First-principles data

| crystal | symmetry | method | formation energy [eV/atom] |
|---|---|---|---|
| CoCaLiF₆ | C2/c | r2SCAN+U | -3.09 |
| hexagonal Rb3Bi | P63/mmc | r2SCAN+rVV10 | -0.48 |
| nitrogen dioxide (NO₂) | P2₁/m | r2SCAN+D4 | -0.12 |
| Rb2CoF4 | I4/mmm | r2SCAN+rVV10 | -2.74 |